Q: What does HSEsol+SOC give for Na2PbHgCl6 (space group R3) (+0.75% uniaxial strain along [1-100])?
A: The calculated energy band gap is 3.14 eV.